Computed values

Calculations on the rhombohedral CrGeTe3(0001)/tetragonal TlSe(110) heterojunction with r2SCAN+rVV10 with HSE06 band edges yield a hole barrier from CrGeTe3 into TlSe of -0.47 eV and an electron barrier from TlSe into CrGeTe3 of -0.39 eV. With r2SCAN, we obtain for Sc3PdPt2 (P-3m1) a V_zz(Pt) of 0.20 ×10²¹ V/m² and a platinum electric field gradient (EFG) asymmetry parameter of 0.00. Calculations on a film of chalcopyrite MgGeAs2(001) on rhombohedral Ba2BiSbO6(01-12) with r2SCAN+rVV10 yield a W_sep of 1.45 J/m2 and a potential step due to the interface dipole of 1.25 eV. Calculations on PaPt2Al (P63/mmc) with r2SCAN yield a CIELAB chroma C* of 6. Calculations on orthorhombic YCoZn2 (Cmcm, no. 63) with r2SCAN + spin-orbit coupling yield a Co orbital magnetic moment (spin quantization axis along b) of 0.076 Bohr magnetons. With r2SCAN with HSE06 band edges, we obtain for F on S's site in La3CuO2S3 (Pnma) (site 4c at 0.09 0.25 0.43, in the growth that favours it most) (remark: further charges may be stable) a defect formation energy with E_F halfway between the VBM and CBM of 1.22 eV. Calculations on tetragonal Sr2YPd4Sn3 (P-4m2, no. 115) with r2SCAN yield a bulk-to-shear modulus ratio of 4.68. Calculations on monoclinic LaCu2F8 (C2, no. 5) with r2SCAN yield a magnetic moment per atom of 0.3 μB/atom. With r2SCAN + spin-orbit coupling, we obtain for orthorhombic YFeSn3 (Amm2, no. 38) an Y orbital magnetic moment (spin quantization axis along b) of 0.002 Bohr magnetons and an yttrium orbital moment m_orb for S ∥ c of -0.003 Bohr magnetons. Calculations on monoclinic Cr(SO4)F (C2/c, no. 15) with r2SCAN+U yield an rms vibrational amplitude of Cr in the a direction at 298 K of 0.062 angstrom, a square root of the b-axis mean-square displacement of Cr at 298 K of 0.073 angstrom, a √⟨u_c²⟩ of Cr at 298 K of 0.062 angstrom, an rms vibrational amplitude of S in the a direction at 298 K of 0.063 angstrom, a square root of the b-axis mean-square displacement of S at 298 K of 0.067 angstrom and a √⟨u_c²⟩ of S at 298 K of 0.064 angstrom. With r2SCAN + spin-orbit coupling, we obtain for tetragonal Ru2PdPt3 (P4/mmm, no. 123) a ruthenium orbital moment m_orb for S ∥ c of 0.067 Bohr magnetons and a Ru orbital moment for magnetization along the a axis of 0.058 Bohr magnetons. Calculations on the Mössbauer signal from 197Au nuclei in hexagonal La3AuGeSe7 (P63, no. 173) with r2SCAN+rVV10 yield a gold quadrupole splitting Δ of 3.70 mm/s, a V_zz(Au) of 34.9 ×10²¹ V/m² and a gold electric field gradient (EFG) asymmetry parameter of 0.00.